MnHgTl2Cl6 [C2/m] was studied in r²SCAN+U+rVV10, where its AFM ordering temperature (TN) equals 30 K, its mean-field ordering temperature equals 47 K, its energy span of the magnon dispersion equals 7.8 meV, its fastest spin-wave speed equals 5.8 km s⁻¹ and its lowest spin-wave speed c_min equals 1.5 km s⁻¹.
Bi2La3Ca [P-4m2] was studied in r2SCAN, where its AFM ordering temperature (TN) equals 134 K, its mean-field ordering temperature equals 186 K, its asymptotic Curie temperature equals 125 K and its lowest spin-wave speed c_min equals 30 km s⁻¹.
AlCoFeSi [F-43m] was studied in r2SCAN (remark: The state that began with all its spins parallel has moments of quite other sizes, and lies 19 meV per spin above this order in r2SCAN, which is far less than in the model. So its spins don't follow the model, and none of these values can be relied on), where its AFM ordering temperature (TN) equals 115 K, its mean-field ordering temperature equals 182 K, its asymptotic Curie temperature equals -190 K, its energy span of the magnon dispersion equals 291 meV, its fastest spin-wave speed equals 110 km s⁻¹ and its lowest spin-wave speed c_min equals 53 km s⁻¹.
Within r2SCAN, CrRuIr2 [Pmm2] is found to have an AFM ordering temperature (TN) of 865 K, a mean-field ordering temperature of 1190 K, an asymptotic Curie temperature of -625 K, an energy span of the magnon dispersion of 592 meV, a fastest spin-wave speed of 190 km s⁻¹ and a lowest spin-wave speed c_min of 140 km s⁻¹.